An O atom (neighbours Ga at 1.81 Å (which has 4 O), In at 1.98 Å (4 O); 2.3 Å from the defect) at an O vacancy (charge +1; the missing O was bonded to 2 In and 1 Ga; nearest metals Ga at 1.9 Å, In at 2.1 Å, In at 2.7 Å, Ga at 3.5 Å and Ga at 3.5 Å) in amorphous In-Ga oxide (In:Ga = 1:2) was studied in LAK on r²SCAN geometries (remark: not checked against measurements; a learned potential made the glass; this form is never the stable one in HSE06), where its oxygen-17 isotropic hyperfine coupling (HFC) equals -30.3 MHz, its ¹⁷O hyperfine coupling A<sub>xx</sub> (smallest-magnitude principal value) equals -21.8 MHz, its intermediate-magnitude principal value of the ¹⁷O hyperfine tensor equals -22.7 MHz and its largest-magnitude principal component of the oxygen-17 hyperfine interaction equals -46.3 MHz.
Fe on the Al site (FeAl) in sapphire (Al<sub>2</sub>O<sub>3</sub>) (net magnetization 5 μB (q = 0), 4 μB (q = -1)) was studied in HSE06 (remark: such barriers missed their lab check, and real ones can be far lower), where its Marcus barrier for electron capture in charge state 0 equals 1.71 eV, its classical thermal barrier for hole capture from the 1D configuration-coordinate model, starting charge state -1 equals 2.29 eV and its ΔE<sub>b</sub> for h⁺ capture (Marcus), initial charge state -1 equals 2.12 eV.
Within RPBE//r²SCAN+rVV10, the etch step F2(g) → F (on a further H) + F (on a further N), with the surface's N-H parted, which frees HF (the first reaction of F2 near the Si-N back bond of (*N)SiF3; once the site has reacted with 2 HF) on amorphous Si<sub>3</sub>N<sub>4</sub> surface with 4.3 F/nm² and 4.3 NH/nm² (at a site with one Si that starts bonded to F at 1.57, F at 1.58, F at 1.58 and N at 1.67 Å, 1.16 nm² cell) (remark: not checked against measurements; one patch of a glass that a learned potential made; one site of one small amorphous model; the surface is metastable, as it has a lower form) is found to have an adsorption energy ΔE<sub>ads</sub> of the unreacted species (more negative = more strongly bound) of 0.08 eV.
The ligand transfer F* + BCl3 → Cl* + BFCl2, which hands Cl to a top Si atom (originally bonded to 3 O and 1 F) on am-SiO<sub>2</sub> with 4.1 F per nm² of surface (simulation cell with a 1.45 nm² cross-section parallel to the surface) was studied in r²SCAN+rVV10 (remark: not checked against measurements; one patch of a glass that a learned potential made), where its adsorption energy E<sub>ads</sub> prior to reaction, with negative values for exothermic adsorption equals -0.47 eV, its energy change of reaction, separated reactants to products after desorption equals -0.03 eV, its ΔE<sub>rxn</sub> (separated reactants → adsorbed products, before desorption) equals -0.24 eV and its product desorption energy equals 0.21 eV.
Within ωB97X-D3(BJ), gaseous InCl3⁺ (doublet, cation of: indium trichloride) is found to have an In Hirshfeld charge of 0.87 e, a Hirshfeld q<sub>min</sub>(Cl) of -0.04 e, a maximum Cl partial atomic charge (Hirshfeld) of 0.09 e, an unpaired spin population on indium from Hirshfeld analysis of 0.01, a minimum Cl atomic spin population (Hirshfeld) of 0.00 and a highest chlorine atomic spin population (Hirshfeld) of 0.50.
the gas-phase dissociative electron attachment e⁻ + SiH2(NEt2) → SiH2 + NEt2⁻ was studied in r²SCAN-D4//ωB97X-D3(BJ) (remark: not checked against measurements), where its thermochemical reaction threshold ΔE(0 K) equals 2.44 eV.
Within B2GP-PLYP-D3(BJ)//ωB97X-D3(BJ), gaseous WOI (name: iodooxotungsten) (remark: not checked against measurements; probably a little low, as the bonds to iodine come out too short) is found to have an electron affinity (vertical) of 1.76 eV.
Within HSE06 on r²SCAN geometries, an O atom (neighbours Ga at 1.86 Å (which has 4 O), Ga at 1.90 Å (4 O), In at 2.10 Å (5 O); 2.21 Å from the defect) at an O vacancy holding one H (charge +1; as H on metal; the missing O was bonded to 3 Ga; nearest metals Ga at 1.9 Å, Ga at 2.1 Å, Ga at 2.3 Å, In at 3.0 Å and Ga at 3.4 Å) in non-crystalline In-Ga oxide of metal composition In:Ga = 1:5 (remark: such values missed their lab check; a learned potential made the glass) is found to have a ¹⁷O C_Q of 5.94 MHz and an EFG asymmetry parameter η of 0.73.
CH<sub>3</sub>CCHC(CH<sub>2</sub>)O_ads on molybdenum (110) was studied in rev-vdW-DF2, where its adsorbate net charge from Bader charge analysis equals -1.73 e, its work function shift on adsorption at 1 adsorbate per 1.12 nm² equals -0.62 eV and its top harmonic vibrational frequency of the adsorbed species equals 3057 cm⁻¹.
the reaction Ti(N(CH3)2)2N* → Ti(N(CH3)2)2* + N* on N/Ti-terminated TiN(100) was studied in harmonic transition-state theory on RPBE//rev-vdW-DF2 (remark: the program warned about an electronic state), where its log10 k<sub>fwd</sub> (s⁻¹) at 200 °C equals -20.4, its log10 k<sub>fwd</sub> (s⁻¹) at 300 °C equals -14.5, its log10 k<sub>fwd</sub> (s⁻¹) at 400 °C equals -10.4 and its log₁₀(k_−1/s⁻¹), reverse step, per site with θ = 1 for each reacting adsorbate, T = 300 °C equals 10.5.
Within PBEsol on r²SCAN geometries, amorphous TaC with one Ta atom replaced by Mg (avg. over sites) (remark: not checked against measurements; a learned potential made the glass; other atoms move most in some hops; some hops don't start from their lowest state; only 2 sites gave a value; sites were chosen for an easy hop of the host's atom) is found to have a hopping barrier to a neighbouring vacant Ta site of 0.84 eV and an excess activation energy of vacancy-mediated hopping over Ta's own (hop barrier difference less vacancy binding) of -0.70 eV.
Within LDA, antipolar orthorhombic (Pbca) ZrO<sub>2</sub> doped with 6.25 cat.% Si (coherent with the (001) plane of the polar phase at -1% biaxial strain, in its own most stable orientation, one SQS supercell (Zr<sub>30</sub>Si<sub>2</sub>O<sub>64</sub>)) (remark: not checked against measurements) is found to have a shortest pseudocubic lattice parameter of 4.954 angstrom, a median of the three pseudocubic lattice parameters of 5.025 angstrom and a longest edge of the pseudocubic cell of 5.184 angstrom.
Within DD-PBE0 on r²SCAN+rVV10 geometries, perovskite SrTiO<sub>3</sub> with 1 Sr replaced by Ba in a supercell of 4 formula units ((001) film at +2% biaxial strain, space group Pmm2) (remark: not checked against measurements; functionals give different space groups; for one orientation of the dopants) is found to have a calculated band-gap energy of 3.71 eV.
An O atom (bonded to 1 In, 2 Ga and 1 Zn; 3.58 Å from the defect) at interstitial H (charge +1; as a hydroxyl; nearest metals Ga at 2.3 Å, Ga at 2.5 Å, In at 3.2 Å, Ga at 3.4 Å and In at 3.5 Å) in non-crystalline InGaZnO<sub>4</sub> formed by cooling at 270 kelvin per picosecond was studied in r2SCAN (remark: not checked against measurements; a learned potential made the glass; includes a lasting rearrangement of the glass; without the cell's charged background, about 0.2 eV higher per unit of positive charge; with the core hole its sign may differ), where its initial-state O 1s core-level shift (CLS) from the mean O binding energy in the defect-free film equals 0.52 eV and its initial-state O 1s core-level binding energy shift relative to the same atom in the defect-free structure equals -0.20 eV.
Within r²SCAN+rVV10//rev-vdW-DF2, cyclo[CH<sub>2</sub>CH<sub>2</sub>CH<sub>2</sub>CHCHCH] on Si-terminated C54 TiSi<sub>2</sub>(111) (remark: the same calculation in rev-vdW-DF2 missed its lab check) is found to have a formation energy ΔE<sub>f</sub> with respect to gaseous CH<sub>4</sub> and H<sub>2</sub> of 5.76 eV.
Within r²SCAN+rVV10, an adatom of Bi on free-standing monolayer PdSe2 (pentagonal) (remark: such values missed their lab check) is found to have a (0/+) donor level above the valence band of 0.24 eV, a (0/+) donor level below the conduction band of 1.37 eV, an ε(+1/0) − E<sub>vac</sub> of -5.37 eV, a (−/0) acceptor level above the valence band of 1.38 eV, a (−/0) acceptor level below the conduction band of 0.23 eV and an ε(0/-1) − E<sub>vac</sub> of -4.24 eV.
Within r²SCAN+rVV10, Cs/1H-MoS<sub>2</sub> free-standing monolayer with two adjacent top-face S monovacancies (one Cs atom) (remark: this method missed its lab check) is found to have an E<sub>ads</sub> at the most favorable site, referenced to the isolated atom, positive for binding of 3.31 eV, a relative energy of the permeation transition state (reference: isolated atom) of 8.53 eV, an energy relative to bulk Cs at its deepest site of -2.54 eV, a transition-state energy for passing through the sheet, relative to bulk Cs of 9.30 eV, an energy of the lowest-energy site referenced to the adatom on the pristine sheet of -1.13 eV and a ΔE<sub>TS</sub> for passing through the sheet (ref. adatom on pristine sheet) of 10.70 eV.
one Sb atom on a free-standing 1H-WS<sub>2</sub> monolayer with a top-bottom S vacancy pair at the closest possible separation was studied in r²SCAN+rVV10 (remark: this method missed its lab check), where its relative energy of the permeation transition state (reference: isolated atom) equals 1.72 eV, its transition-state energy for passing through the sheet, relative to bulk Sb equals 4.51 eV and its ΔE<sub>TS</sub> for passing through the sheet (ref. adatom on pristine sheet) equals 1.96 eV.
Within ωB97M-V//ωB97X-D3(BJ), the gas-phase dissociative ionization e⁻ + IrI(CO) → IrI + CO⁺ + 2 e⁻ (remark: not checked against measurements; a ground state's spin is unsure) is found to have a thermochemical reaction threshold ΔE(0 K) of 16.46 eV.
N in an interstitial position (N<sub>i</sub>) in 4H-SiC (total magnetization (μB): 1 for q = 0, 0 for q = -1, metastable minimum for q = -1) was studied in HISS + one-dimensional multiphonon theory with HSE06 coupling (remark: from an extrapolated curve; other routes probably dominate; such values missed their lab check badly, and real capture can be far faster), where its hole trapping cross-section at 300 K, direct multiphonon mechanism, trap charge -1 before capture equals 5.2e-21 cm².
Within PBEsol ΔSCF on r²SCAN+rVV10 geometries, a surface Hf atom (bonded to 6 O and H, and to C of the adsorbate; 1.8 Å below the adsorbate-free surface's top heavy atom) beside the adsorbed product of the step O-H* + Hf(MeCp)2Me(OMe) → O-Hf(MeCp)Me(OMe)* + MeCpH on hydroxylated monoclinic HfO2(-111), with 2.3 terminal OH and 2.3 bridging OH per nm² (coverage 0.76 per nm²) (remark: its lab check passed, but had no case like this; its calibration, in a metal, may not carry over; the product may have lower forms; less sure for a transition metal in a compound) is found to have a Hf 4f7/2 core ionization energy (relative to the vacuum level of the surface with no adsorbate, calibrated using one experimental peak) of 21.09 eV.
iPrOH adsorbed on bare RuAl(110) (coverage 1.00 × 10¹⁴ cm⁻², molecular state) was studied in vdW-DF2, where its shortest O-Ru bond length between adsorbate and surface equals 2.43 angstrom.
A free-standing [110] nanowire (d = 0.78 nm) of RuSi (Pm-3m, #221) (16-atom Ru<sub>8</sub>Si<sub>8</sub> repeat unit) was studied in RPBE on rescaled r²SCAN geometries, where its DOS at E<sub>F</sub> equals 0.900 states/(eV atom).
Within HSE06-D3(BJ)//r²SCAN+rVV10, the etch step SF6(g) → F (on 1 Zr) + F (on 2 Zr) + SF4 (on 1 Zr), where the SF4 is held only through its F, with no bond from its S to the surface (SF6 breaking its S-F bond) on clean m-ZrO<sub>2</sub>(-111) (simulation cell with a 1.33 nm² cross-section parallel to the surface) (remark: not checked against measurements; the path was followed in a higher electronic state) is found to have a reaction energy from the separated reactants to the product of 0.16 eV.
the gas-phase reaction SiCl3(OiPr) → SiCl3 + OiPr was studied in a collision-limit estimate on CCSD(T)//PBE0-D3(BJ) (remark: not checked against measurements), where its log10 k<sub>∞</sub> (s⁻¹), upper bound, 200 °C equals -36.1, its log10 k<sub>∞</sub> (s⁻¹), upper bound, 300 °C equals -26.3 and its log10 k<sub>∞</sub> (s⁻¹), upper bound, 400 °C equals -19.4.
Within r²SCAN+rVV10 on rescaled r²SCAN geometries, one F atom captured by the N monovacancy in TaN (P-62m, #189) (F neighboring 5 Ta, incl. N vacancy formation, μ_F from HF with H<sub>2</sub> as product, μ_N from pure N) (remark: not checked against measurements) is found to have a heat of solution without zero-point correction of 5.28 eV and an energy of solution corrected for zero-point vibrations using r2SCAN frequencies of 5.22 eV.
The reaction Ru(tmm)(CO)3 → Ru(tmm)(CO)2* + CO (Ru(tmm)(CO)3 = tricarbonyl(trimethylenemethane)ruthenium) at a full inhibitor layer of (dimethylamino)trimethylsilane (bound by SiMe3(NMe2) + H* → SiC3H9* + C2H7N; 3.9 per nm²), less one molecule per cell, on a-Ta<sub>2</sub>O<sub>5</sub> with a surface OH coverage of 4.7 per nm² (cell footprint 1.27 nm², gas pressure set to 10 Pa) was studied in transition-state theory on rev-vdW-DF2//r²SCAN+rVV10 (remark: not checked against measurements; one patch of a glass that a learned potential made; the slab has a lower form; with estimated vibrations), where its log₁₀ of the net reaction rate per surface site (s⁻¹) at 150 °C, side reactions ignored equals -22.3, its log₁₀ of the net reaction rate per surface site (s⁻¹) at 250 °C, side reactions ignored equals -18.2 and its log₁₀ of the net reaction rate per surface site (s⁻¹) at 350 °C, side reactions ignored equals -15.4.
An O vacancy holding two H (charge +1; as H2; the missing O was bonded to 2 In and 2 Zn; nearest metals In at 2.1 Å, Zn at 2.3 Å, In at 2.6 Å, Zn at 3.0 Å and Ga at 3.4 Å) in In-Ga-Zn oxide (amorphous, 1:1:2 metal atomic ratio) was studied in r2SCAN (remark: not checked against measurements; a learned potential made the glass; it may ionize in a larger cell; this form is never the stable one in HSE06), where its standard deviation of the complete electron paramagnetic resonance line shape from hyperfine coupling to indium, gallium and hydrogen nuclei equals 554.9 mT, its rms width of the whole ESR spectrum from In, Ga and H hyperfine coupling with the dominant nucleus omitted equals 30.2 mT and its spin PR (fraction of the ~160-atom supercell) equals 0.035.
Within B3LYP-D4/C-PCM with no outer waters, aqueous [ScF6]³⁻ (octahedral, singlet) is found to have a highest harmonic vibrational frequency of 449 cm⁻¹.
Within transition-state theory on r²SCAN+rVV10, the reaction RuCp2 → C10H9Ru* + H* (by C-H scission; RuCp2 = bis(cyclopentadienyl)ruthenium) at a full inhibitor layer of butanethiol (bound by BuSH → C4H9S* + ½ H2; 5.7 per nm²) on bare Ru(0001) slab (cell footprint 1.57 nm², gas pressure set to 10 Pa) (remark: not checked against measurements; from a constrained structure, not a true saddle; with estimated vibrations) is found to have a lg(A/s⁻¹) for the forward reaction of the adsorbed reactant, T = 250 °C of 12.1 and a log10[k(250 °C)/s⁻¹] for the adsorbed precursor state reacting of -45.0.
B on O's site in bixbyite In2O3 (Ia-3) was studied in DD-RSH-CAM (remark: this charge state isn't settled), where its closest boron–oxygen distance, charge state +5 equals 1.45 angstrom, its off-centre displacement of the B atom at charge +5 equals 2.56 angstrom, its closest boron–oxygen distance, charge state +4 equals 1.46 angstrom, its off-centre displacement of the B atom at charge +4 equals 2.60 angstrom, its closest boron–oxygen distance, charge state +3 equals 1.46 angstrom and its off-centre displacement of the B atom at charge +3 equals 2.66 angstrom.
Within ωB97X-D3(BJ), gaseous Mg(EtCp)2⁺ (doublet, cation of: bis(ethylcyclopentadienyl)magnesium) is found to have a shortest center-to-ligand Mg-C distance of 2.250 angstrom, a max. central atom-ligand distance d(Mg-C) of 2.458 angstrom and a EtCp-Mg-EtCp angle of 177 degrees.